Calculated properties

0°-aligned PtSe2-on-HfSe2 heterobilayer in the AbC AbC registry, sites labeled bottom to top, uppercase for anions and lowercase for cations, strained to the same lattice parameter
functional: rev-vdW-DF2
remark: not checked against measurements
electrostatic potential step (vacuum above minus below): -82.0 mV
interlayer shear mode of rigid layers: 17.7 cm-1
interlayer breathing mode of rigid layers: 27.0 cm-1

dissociation of an isolated GeOF2 molecule into GeF2 and O⁻ upon capture of a free electron
functional: ωB97M-V//ωB97X-D3(BJ)
remark: not checked against measurements; unsure, as CCSD(T) disagrees
thermochemical threshold energy at 0 K: 1.26 eV

gas-phase dissociative electron attachment e⁻ + ZnCl(NEtMe) → ZnCl⁻ + NEtMe
functional: ωB97M-V//ωB97X-D3(BJ)
remark: not checked against measurements
thermochemical threshold energy at 0 K: 0.72 eV

wet-etch step in which NH3 in water breaks the Si-F bond of SiF3-F, 1 M etchant, 3 more waters treated explicitly, associative channel
functional: PBE0-D3(BJ)/SMD//B3LYP-D4
remark: this method missed its lab check
Gibbs energy barrier at 25 °C (largest rise from the reactants or any minimum reached first): 77.7 kJ/mol
log10 of the Eyring rate per bond in s⁻¹ (25 °C, 1 mol/L of etchant): -0.8

Si(100)-(2×1), with one OH and one H on each dimer, and every OH on the same side of the row versus methylated amorphous SiO2 (a model of SiOCH), with 2.8 Si-CH3 and 1.4 OH per nm², initial uptake of bis(ethylcyclopentadienyl)ruthenium after the inhibitor (dimethylamino)trimethylsilane (100 Pa; a layer with a one-molecule gap in each cell wherever it stays, which leaves SiOCH with none), precursor pressure of 10 Pa
functional: transition-state theory on HSE06-D3(BJ)//r2SCAN+rVV10 (no better than guessing on published processes)
remark: r2SCAN+rVV10 missed its lab check on sticking probabilities; first steps on ideal surfaces, not a film's selectivity; one patch of a glass that a learned potential made; the limits are for a further step that takes 1 s or no time; the slab may have a lower form; this approach missed its lab check on selectivity; uptake on SiOCH may be too high
lower limit of log10 of the uptake rate on hydroxylated Si over that on SiOCH (150 °C): -20.1
upper limit of log10 of the uptake rate on hydroxylated Si over that on SiOCH (150 °C): -16.8

amorphous Ta2O5 with 4.7 OH/nm², reaction [C2H5O]* + HfCl4 → Cl* + [C2H5O]HfCl3 at a full inhibitor layer of ethanol (bound by EtOH + OH* → C2H5O* + H2O; 4.7 per nm²), 1.27 nm² surface unit cell
functional: optB88-vdW//r2SCAN+rVV10
remark: not checked against measurements; one patch of a glass that a learned potential made; the slab has a lower form
reaction energy (from the separated reactants to the separated products): 0.08 eV

fluorinated anatase TiO2(101), with 10.3 F per nm², ligand transfer F* + TiCl4 → Cl* + TiFCl3, which hands Cl to a top Ti atom (originally bonded to 4 O and 2 F), 1.16 nm² cell
functional: RPBE//r2SCAN+rVV10
remark: not checked against measurements
adsorption energy before reaction (negative if bound): 0.26 eV
reaction energy (from the separated reactants to the separated products): 0.06 eV
reaction energy (from the separated reactants to the adsorbed products, before desorption): 0.40 eV
desorption energy of the gaseous product: -0.34 eV

O(2×2)/Ru(0001) surface with hcp-site O at 1/4 ML coverage, Al atom (bonded to 2 C, and to O and Ru of the surface) of intact adsorbed AlMe3, adsorbed at an areal density of 0.99/nm²
functional: PBEsol ΔSCF on r2SCAN+rVV10 geometries
remark: not checked against measurements; partly dissociated, with a bond stretched by over 18%; at best metastable, as a reacted form is lower
core-level Al 2p3/2 binding-energy shift (relative to Al bonded to 3 C in gaseous AlMe3, after adding the adsorbate-free surface's work function): -0.71 eV

germanium (space group Fd-3m) substitutionally doped with gallium to 2.0×10²⁰ atoms/cm³ (0.463 atomic percent), periodic charge-neutral doping, pristine r2SCAN lattice constants, SOC not included, using the L-valley conduction band edge
functional: LAK on r2SCAN geometries
remark: not checked against measurements
Fermi level below the valence band edge: 0.148 eV
Fermi level below the conduction band edge: 0.887 eV

Y-for-Ta substitution in amorphous Ta4N5, sample mean, one value per site
functional: r2SCAN
remark: not checked against measurements; a learned potential made the glass
substitution energy (against bulk Y and bulk Ta): -0.95 eV

rock salt AlN with La on 4.17% of the cation sites, stress-free, one quasi-random Al46La2N48 cell
functional: HSE06 on r2SCAN+rVV10 geometries
remark: this method missed its lab check
calculated band gap (counting any defect levels): 5.20 eV

CH3NH2* → CH3NH* + H* on the Si-terminated tetragonal MoSi2(112) surface
functional: harmonic transition-state theory on optB88-vdW//rev-vdW-DF2
remark: the same calculation in rev-vdW-DF2 missed its lab check on barriers
log10 of the forward rate constant in s⁻¹ (200 °C): 5.0
log10 of the forward rate constant in s⁻¹ (300 °C): 6.3
log10 of the forward rate constant in s⁻¹ (400 °C): 7.3
log10 of the backward rate constant in s⁻¹ (300 °C, per site at unit coverages): -0.3
log10 of the reaction probability per collision from the gas (300 °C): -0.3